Computed values

Crystal & Symmetry & Functional & Enthalpy of formation [eV/atom] \\
\hline
Au3Sn3Zn & R-3 & r2SCAN+SOC & 0.0 \\
BeS3SeZn3 & R3m & PBEsol & -0.8 \\